PET-MAD-S 1.6 (machine-learned potential) predicts that MgHfRh4Zn2 (P4/mmm) has a min. optical phonon freq. at Γ (imag. as negative) of 97.41 cm-1.
PBEsol+DMFT predicts that NiCo4Ge2 (R-3m) has a largest persistent d-electron local moment in the paramagnet of 0.314 μ_B, a largest unscreened (instantaneous) d-shell local moment of 1.425 μ_B and a quasiparticle mass enhancement of 1.671.
optB88-vdW gives Ti3MoSi4C8 (#160) (external pressure of 6 GPa) an electronic density of states near the Fermi level (within about 0.4 eV) of 0.235 states/eV per atom.
r2SCAN predicts that intermetallic MoMnIr2 (#123) (remark: doubtful) has a magnetic moment per atom of 0.36 μB/atom.
MGGAC predicts that magnesium copper oxide (MgCu2O3) (#59) (strained +4.5% in shear between [001] and [010]) has an electronic density of states near the Fermi level (within about 0.4 eV) of 0.353 states/eV per atom.
PBEsol gives intermetallic Ti8CoZn3 (#123) a magnetic moment per atom of 0.02 μB/atom.
PBEsol predicts that intermetallic Zr2Ir2Cu (#15) has a cell volume per atom of 16.7 Å³/atom.
r2SCAN gives CoRuF6 (P312) a cell volume per atom of 11.8 Å³/atom.
MS-PBEl gives ytterbium silver mercury germanide (Yb3Ag2HgGe3) (#46) (remark: doubtful: it includes the strain energy of another functional's geometry) a relative energy vs. Amm2 ordering of 4.091 meV/atom.
PBEsol gives A15 V3Sn (remark: without LO-TO splitting) a maximum zone-center phonon frequency (no LO-TO splitting) of 264 cm-1.
HSE06 gives intermetallic Ba3Mg3In2Ga (#189) ((11-20) biaxial strain, ε = +2%) an electronic density of states near the Fermi level (within about 0.2 eV) of 0.772 states/eV per atom, an energy relative to the unstrained structure of 3.309 meV/atom and a mean in-plane stress (negative in compression) of 0.828 GPa.
rev-vdW-DF2 predicts that Hf4TaS9Te (#156) has an electronic density of states near the Fermi level (within about 0.4 eV) of 0.274 states/eV per atom.